crystal & symmetry & system & method & surface energy [J/m2] \\
\hline
tetragonal ordered Mg$_{0.25}$Hg$_{0.5}$Cd$_{0.25}$Te(110) surface & I$\bar{4}$2m & - & r²SCAN+rVV10 & 0.33 \\
tetragonal ZnBeTe$_{2}$(102) surface & I$\bar{4}$2d & - & r2SCAN meta-GGA & 0.37 \\
monoclinic Se$_{2}$S(310) surface & C2 & - & r²SCAN+rVV10 & 0.20 \\
orthorhombic LiMg$_{2}$Hf$_{2}$TaN$_{6}$(010) surface & Fddd & - & GGA-PBEsol & 1.38 \\
orthorhombic Ti$_{3}$BO(201) surface & Pnma & - & r2SCAN meta-GGA & 2.47 \\
tetragonal lanthanum oxytelluride(102) surface & I4/mmm & - & r²SCAN+rVV10 & 0.94 \\
monoclinic Mg$_{8}$Cd$_{15}$Zn$_{8}$PtO$_{32}$(110) surface & C2/m & - & r2SCAN meta-GGA & 0.79 \\
rhombohedral CsPt$_{3}$Ga$_{4}$(0001) surface & R$\bar{3}$m & alternative termination & r²SCAN+rVV10 & 0.62 \\
monoclinic La$_{2}$AcWO$_{6}$Cl$_{3}$(20$\bar{1}$) surface & P2$_{1}$/m & - & r²SCAN+rVV10 & 0.76 \\
Ti3Ru6AlSi2 & Immm & (132) surface & r2SCAN meta-GGA & 2.63 \\
monoclinic MnRhPdIn(001) surface & P2$_{1}$/m & - & r2SCAN meta-GGA & 1.27 \\
rhombohedral RbBa$_{2}$Pt$_{8}$(10$\bar{1}$7) surface & R3m & - & r2SCAN meta-GGA & 1.02 \\